Calculated properties

[PBE0-D3(BJ)] the gas-phase reaction [Zn(OSiMe3)2]2 → 2 Zn(OSiMe3)2 (remark: not checked against measurements): dissociation enthalpy at 298 K = 165.8 kJ/mol, reaction entropy at 298 K and 1 bar = 233 J/(mol K)
[ωB97M-V//ωB97X-D3(BJ)] gas-phase dissociation RhCp(CO)(PMe3)⁺ → RhCp(CO) + PMe3⁺ (remark: not checked against measurements; a ground state's spin is unsure): dissociation energy at 0 K = 3.97 eV
[LAK with a full core hole on r²SCAN geometries] non-crystalline In–Ga–Zn oxide with [In]:[Ga]:[Zn] = 3:1:2, O atom (neighbours Zn at 1.96 Å (which has 4 O), Zn at 2.06 Å (4 O), In at 2.11 Å (6 O), In at 2.13 Å (5 O)), pristine, quenched model 4, 1 eV broadening, energies calibrated against the measured ZnO peak (remark: not checked against measurements; a learned potential made the glass): peak cross-section of the O K-edge absorption (1st of 3 peaks) = 1.21 Mb, peak cross-section of the O K-edge absorption (2nd of 3 peaks) = 0.63 Mb, peak cross-section of the O K-edge absorption (3rd of 3 peaks) = 0.47 Mb
[r2SCAN] non-crystalline In–Ga–Zn oxide with [In]:[Ga]:[Zn] = 2:3:1, Zn atom (bonded to 5 O at 1.95 to 2.28 Å), defect-free, melt-quenched sample 1 (remark: such values missed their lab check; a learned potential made the glass; the sign means little, as η is near 1): quadrupole coupling C_Q of ⁶⁷Zn = 17.8 MHz, field-gradient asymmetry η = 0.91
[HSE06 on r²SCAN geometries] amorphous indium-zinc oxide (2:1 In:Zn), In atom (neighbours O at 2.12, 2.14, 2.16 and 2.17 Å; nearest metal In at 3.04 Å; 4.9 Å from the defect) with the most spin in its sphere at an O vacancy holding one H (charge 0; as H on metal; the missing O was bonded to 4 In; nearest metals In at 2.0 Å, In at 2.2 Å, In at 2.2 Å, In at 2.7 Å and Zn at 3.6 Å) (remark: not checked against measurements; a learned potential made the glass; it may ionize in a larger cell; this method's Ga and In couplings were 30 to 70% too small in two measured radicals; the isotropic part lacks core polarization; this form is never the stable one in HSE06): isotropic ¹¹⁵In hyperfine coupling = 2239 MHz, principal ¹¹⁵In hyperfine value (smallest in size) = 2177 MHz, principal ¹¹⁵In hyperfine value (middle in size) = 2180 MHz, principal ¹¹⁵In hyperfine value (largest in size) = 2359 MHz
[r²SCAN+rVV10] NH2/NH-terminated β-Si3N4(0001) (6.0 and 6.0 nm⁻², respectively), etch step (*N)Si(OH)3 + H2O(g) → *NH + Si(OH)4(g) (H2O breaking the last Si-N back bond; once the site has reacted with 2 H2O), 1.50 nm^2 surface supercell: length of the new N-H bond in the product = 1.01 Å
[PBEsol] ZrO2:Si (Pca2₁, Si on 6.25% of cation sites), lattice-matched to the polar phase's (111) plane under +1% biaxial strain, own minimum-energy orientation, cation disorder from a single Zr30Si2O64 SQS (remark: not checked against measurements; the polar phase is strongly distorted; the best-oriented polar phase is strongly distorted): energy relative to the polar Pca21 film = 0.0 meV per formula unit
[RPBE ΔSCF on r²SCAN+rVV10 geometries] adsorbate-free Ru(0001), surface Ru atom (bonded to 9 Ru, and to N of the adsorbate; 0.1 Å above the adsorbate-free surface's top heavy atom; one of 2 alike) beside the adsorbed product of the step Ti(NMe2)4 → Ti(NMe2)3* + NMe2*, 0.99 nm⁻² coverage (remark: its lab check passed, but had no case like this; the product may have lower forms): core-level Ru 3d5/2 binding energy (from the Fermi level, calibrated to one measured line) = 279.76 eV, core-level Ru 3d5/2 binding-energy shift (relative to the substrate's own line) = -0.23 eV
[binary-encounter-Bethe (BEB) theory on Hartree-Fock orbitals with an ωB97M-V threshold] gaseous BMe2(OMe), name: methoxydimethylborane (remark: not checked against measurements): peak total electron-impact ionization cross section = 11.8 Å², electron energy at the peak of the ionization cross section = 79 eV
[B2GP-PLYP-D3(BJ)//ωB97X-D3(BJ)] dissociative electron attachment to gas-phase NiCl2(AsH3) producing NiCl2⁻ and AsH3 (remark: not checked against measurements): thermochemical threshold energy at 0 K = -2.73 eV
[r²SCAN+rVV10] tetragonal (P42/nmc) Hf0.5Zr0.5O2 with Gd on 3.12% of the cation sites, Ga on 3.12% of the cation sites and compensating vacancies on 1.56% of the O sites, stress-free, one quasi-random Hf15Zr15GdGaO63 cell (remark: this method missed its lab check): energy relative to the polar Pca21 phase = 13.1 meV per formula unit
[r²SCAN+rVV10] HfCp(NMe2)3 adsorbed on bare Si0.5Ge0.5(100), with buckled dimers (p(2×2)), coverage 0.82 × 10¹⁴ cm⁻², molecular state (remark: partly dissociated, with a bond stretched by over 18%; one random arrangement of the alloy; at best metastable, as a reacted form is lower in r2SCAN+rVV10): shortest bond from adsorbate Hf to surface Ge = 3.01 Å, shortest bond from adsorbate N to surface Si = 1.87 Å, largest change in Hf-N bond length on adsorption = 0.399 Å, largest change in Hf-C bond length on adsorption = -0.093 Å, largest change in C-N bond length on adsorption = 0.043 Å
[rev-vdW-DF2] H-terminated Ge(110) (apart from the reaction site), band of the Ge-H stretch of GeH bonded to three Ge (2 modes per cell) at the reacting site before the step GeH3* → GeH* + H2(g) (at two bonded surface atoms (Ge-GeH3 and Ge-H)), supercell cross-section 1.4 nm²: harmonic wavenumber (intensity-weighted mean) = 1953 cm-1
[rev-vdW-DF2] SiClOH adsorbed on Ru/Si-terminated CsCl-type RuSi(110): net Bader charge on the adsorbate = 0.19 e, work function change on adsorption (one adsorbate per 0.97 nm²) = -0.16 eV, highest harmonic wavenumber of the adsorbate = 3699 cm-1
[rev-vdW-DF2//r²SCAN+rVV10] a-HfO2 (6.7 OH/nm²), reaction O-H* + Hf(MeCp)2Me(OMe) → O-Hf(MeCp)2(OMe)* + CH4 (Hf(MeCp)2Me(OMe) = methoxo(methyl)bis(methylcyclopentadienyl)hafnium) at a full inhibitor layer of trimethoxy(propyl)silane (bound by Si(nPr)(OMe)3 + H* → SiC5H13O2* + CH4O; 2.5 per nm²), simulation cell cross-section 1.19 nm² (remark: not checked against measurements; from a constrained structure, not a true saddle; one patch of a glass that a learned potential made): transition-state energy (relative to the separated reactants) = 4.17 eV, activation barrier (from the adsorbed state) = 4.89 eV, shift of the transition-state energy by the inhibitor (inhibited less uninhibited surface, each at its best site) = 4.57 eV
[r²SCAN ΔSCF on r²SCAN+rVV10 geometries] bare RuAl(110), C atom (in C4O4W; bonded to O and W; one of 3 alike) of reacted W(CO)6 (split into C4O4W (on Al and Ru) and 2 × CO (on Ru)), coverage 1.00 per nm² (remark: its lab check passed, but had no case like this; other products may be lower): core-level C 1s binding energy (from the Fermi level, calibrated to one measured line) = 285.16 eV
[HSE06 on r²SCAN geometries] reduced-density amorphous InGaZnO4 (ρ = 5.24 g cm⁻³), Ga atom (neighbours O at 1.82, 1.85 and 1.87 Å; nearest metal Zn at 2.81 Å; 1.49 Å from the defect) with the most spin in its sphere at an O vacancy (charge +1; the missing O was bonded to 1 In, 1 Ga and 1 Zn; nearest metals Ga at 1.5 Å, Zn at 2.0 Å, In at 2.4 Å, Zn at 3.0 Å and In at 3.6 Å) (remark: a learned potential made the glass; this form is never the stable one in HSE06): net s spin on the atom (in its PAW sphere) = 0.085 electrons, net p spin on the atom (in its PAW sphere) = 0.103 electrons, net d spin on the atom (in its PAW sphere) = 0.013 electrons
[r²SCAN+rVV10] pseudomorphic Re/Rh(100), 1 ML thick: work function = 5.43 eV, shortest distance from the first layer to substrate Rh = 2.63 Å, Bader charge per atom of the first layer = 0.18 e, magnitude of the top layer's Hirshfeld spin moment per atom = 0.00 μB, top layer's d-band centre relative to the Fermi level = -0.97 eV
[RPBE//rev-vdW-DF2] reaction Ir(EtCp)(cod)* + O* → Ir(cyclo[CCH2CH2CHCHCH2CH2CH])(EtCp)* + OH* on Ir(111), cod: 1,5-cyclooctadiene (remark: this method puts whole depositions too far uphill): reaction energy (each species adsorbed separately) = -0.70 eV
[scalar-relativistic LDA] an isolated pair of neutral Pd and Te atoms, lowest electronic state found, relative to the separate atoms (remark: not checked against measurements): interaction energy (0.35 Å apart) = 8979.0 eV, interaction energy (0.4 Å apart) = 6206.8 eV, interaction energy (0.45 Å apart) = 4492.4 eV, interaction energy (0.5 Å apart) = 3342.5 eV, interaction energy (0.6 Å apart) = 1897.5 eV, interaction energy (0.7 Å apart) = 1090.3 eV
[r²SCAN ΔSCF] monoclinic HfO2(010) between TiN(001) electrodes with 3.7 more O per nm², O atom (bonded to 1 Si at 1.67 Å and 2 Hf at 2.11 to 2.28 Å; bonded to the added Si; 2.0 Å into the monoclinic HfO2(010) from the electrode's outer plane) at Si on Ti's site (0.4 Å outside the electrode's outer plane) in a stack (remark: atoms' shifts narrowly missed their lab check; one small model of the interface; the shift's zero is unsure by a few tenths of an eV): core-level O 1s binding-energy shift (relative to the mean line 3 to 5.5 Å from the metal in the monoclinic HfO2(010) without the defect) = 0.62 eV
[r²SCAN+rVV10] BPSG with an atomic ratio B:P:Si = 3:2:14 (modeled as Si28B6P4O75), reaction B-O + NH3 → B-NH2 + H-O of one molecule with one B-O bond, at one 1.36 Å bond picked for a low product, with the attacked B bonded to 3 O, and the leaving O to 1 B and 1 Si at an angle of 149° to the bond, before the molecule comes (remark: the glass is a bond-switching model): Bader charge of the attacked B = 2.44 e, Bader charge of the leaving O = -1.63 e
[rev-vdW-DF2] elementary step CH3CH(CH3)O* → CH3C(CH3)O* + H* at the N/Ti-terminated (100) surface of TiN: C-H distance in the transition state (breaking bond) = 2.51 Å, magnitude of the transition state's imaginary frequency (rigid slab) = 77 cm-1, net Bader charge on the adsorbate in the transition state = -0.60 e, zero-point correction to the forward barrier = -0.18 eV
[r²SCAN+rVV10] polar orthorhombic (Pca21) ZrO2 with La on 3.12% of the cation sites and Ta on 3.12% of the cation sites, stress-free, one quasi-random Zr30LaTaO64 cell, lowest unconstrained path found for polarization reversal in 32 formula units (remark: not checked against measurements): switching barrier = 31.9 meV per formula unit
[r²SCAN+rVV10//rev-vdW-DF2] surface reaction Si2H6* + F* → SiH3SiH2* + HF* on the Si-terminated (111) surface of C54 TiSi2 (remark: the same calculation in rev-vdW-DF2 missed its lab check): activation barrier from the separately adsorbed reactants = 1.80 eV
[r²SCAN+rVV10] antipolar orthorhombic (Pbca) Hf0.5Zr0.5O2 with Ce on 6.25% of the cation sites, clamped to the polar phase's (111) plane at +3% biaxial strain, in its own lowest orientation, one quasi-random Hf15Zr15Ce2O64 cell (remark: not checked against measurements): shortest edge of the pseudocubic cell = 5.121 Å, middle edge of the pseudocubic cell = 5.146 Å, longest edge of the pseudocubic cell = 5.320 Å
[r²SCAN+rVV10] freestanding anatase (I41/amd) TiO2 (101) slab with 4 cation layers, nothing adsorbed on either face (remark: not checked against measurements; the k-mesh can miss a band edge): electron affinity (from the bulk band edge, mean of both faces) = 5.20 eV
[r²SCAN ΔSCF on HSE06 geometries] SiO2 on 4H-SiC(11-20), C atom (bonded to 1 O at 1.45 Å and 3 Si at 1.86 to 1.92 Å; 2.2 Å from the defect's centre; 0.7 Å into the 4H-SiC from the interface) at a Si dangling bond (backed by three C) with added F (charge 0; 0.2 Å into the 4H-SiC from the interface) in a stack (remark: atoms' shifts narrowly missed their lab check; one small model of the interface): core-level C 1s binding-energy shift (relative to the same atom without the defect) = 0.04 eV
[r²SCAN on r²SCAN+rVV10 geometries] Hf-site Si at the (011) head-to-tail 90° domain boundary in ferroelectric Pca21 HfO2, b↔c twin, operation (a,c,b), charge state 0, defect at (0, 0, 0) in the nonpolar parent cell, one defect per 74 Å² of domain wall (remark: not checked against measurements; the wall slides freely from some places): binding energy to the wall (positive if they attract) = 0.572 eV
[ωB97M-V/SMD//B3LYP-D4] the aqueous cleavage of the Si-O bond of Si(OSiH3)F2-OSiH3 (a cluster model of SiO2) by acid hydrolysis with H3O⁺, 3 further explicit waters, etchant at 1 mol/L, associative path (remark: this method missed its lab check; probably too high, as the hydronium must stay beside the bond): Gibbs energy barrier at 25 °C (largest rise from the reactants or any minimum reached first) = 79.2 kJ/mol, log10 of the Eyring rate per bond in s⁻¹ (25 °C, 1 mol/L of etchant) = -1.1, log10 of the second-order Eyring rate constant per bond in L mol⁻¹ s⁻¹ (25 °C, dilute limit) = -1.1
[rev-vdW-DF2] the reaction CH3CH(CH2)NC(CH3)O* + O* → CH3CH(CH)NC(CH3)O* + OH* on Co(0001) (remark: not checked against measurements): reaction energy (each species adsorbed separately) = 0.19 eV
[B2GP-PLYP-D3(BJ)//ωB97X-D3(BJ)] dissociative electron attachment to gas-phase VOF2 yielding F⁻ and VOF (remark: not checked against measurements): thermochemical threshold energy at 0 K = 2.38 eV